Calculated properties

## CdMg2O4Sn (space group Pm, #6), neutral O vacancy (next to 2 Cd, 1 Mg and 1 Sn), 32-atom cell
rev-vdW-DF2 results
mean outward relaxation of the nearest neighbours around the defect: -0.094 Å
maximum host-atom displacement: 0.419 Å

## (110)-oriented 3C-aluminium nitride surface, 6.2 Å film
r2SCAN results
calculated band gap: 3.0 eV
experimental value: bulk AlN (zinc blende, F-43m): band gap = 5.34 eV (indirect)

## (11-20)-oriented C2SiTi surface (space group P3m1, #156), 8.1 Å film
HSE03 results
calculated band gap: 1.6 eV

## (100)-oriented NiPtSi2 surface (space group Pmn21, #31), 3.5 Å film
r2SCAN results
workfunction: 4.6 eV